{"compound": "WTaN₂", "space_group": "P3m1", "system": "+1.5% (0001) biaxial strain", "method": "DFT-PBE", "volume [Å³/atom]": 12.8}